First-principles data

ordered Sn$_{0.25}$Si$_{0.75}$ (space group #31), (100)-oriented surface, H-passivated thin film, t = 6.0 Å
functional: DFT-PBEsol
ionization potential (IP): 4.77 eV

BiSbSe$_2$Te, nanosheet
functional: PBE+D3
ionization potential (IP): 5.53 eV

rocksalt lead monoselenide, (001)-oriented surface, 12.4 Å thick
functional: revPBE
ionization potential (IP): 4.33 eV

ordered In$_{0.5}$Ga$_{0.5}$As$_{0.5}$Sb$_{0.5}$ (space group #156), (11$\bar{2}$0)-oriented surface, 4.3 Å thick
functional: vdW-DF-cx
ionization potential (IP): 5.12 eV

PtHfS$_4$ (space group #10), nanosheet, layer count 3
functional: DFT-PBEsol
ionization potential (IP): 6.03 eV

common salt, (110)-oriented surface, 10.0 Å thick
functional: DFT-r2SCAN
ionization potential (IP): 6.54 eV
measured: NaCl (Fm-3m): ionisation energy 8.54 eV (photoelectric threshold)

ordered In$_{0.5}$Ga$_{0.5}$Se, nanosheet
functional: HSE06@PBE
remark: doubtful
ionization potential (IP): 6.34 eV

ordered LiCl$_{0.75}$Br$_{0.25}$ (space group #166), (11$\bar{2}$0)-oriented surface, 9.3 Å thick
functional: DFT-HSE06
ionization potential (IP): 7.20 eV

In2SeS (space group Pmn21), (100) surface, 8.2 Å film
functional: DFT-PBE
ionization potential (IP): 5.68 eV

InScYN$_3$ (space group #107), (110)-oriented surface, 9.4 Å thick
functional: DFT (LDA)
ionization potential (IP): 4.07 eV

ordered Hf$_{0.5}$Zr$_{0.5}$O$_2$ (space group #59), (100)-oriented surface, 7.2 Å thick
functional: DFT-PBE
ionization potential (IP): 6.06 eV

ordered Ge$_{0.5}$Si$_{0.5}$O$_2$ (space group #20), (110)-oriented surface, 10.0 Å thick
functional: DFT-PBEsol
ionization potential (IP): 8.06 eV

AlGa$_2$PAs$_2$ (space group #44), (010)-oriented surface, 5.9 Å thick
functional: DFT-PBEsol
ionization potential (IP): 5.40 eV

TiGeO$_4$ (space group #65), (010)-oriented surface, 13.0 Å thick
functional: DFT-PBE
ionization potential (IP): 7.75 eV

AlB3N4, sheet
functional: MS2
ionization potential (IP): 5.68 eV

bismuth sulphide, Sb replacing S (SbS) (3-fold site) in a sheet, 1-in-18 replacement
functional: DFT (LDA)
remark: doubtful
ionization potential (IP): 5.63 eV